DFT results

NpH₃ (P-3m1), under biaxial strain of +1.2% in the (0001) plane; PBEsol; net spin moment: 0.0 μB per atom
TaFePt₂ (I4/mmm), moments aligned ↑↑↓; PBEsol; net spin moment: 0.2 μB per atom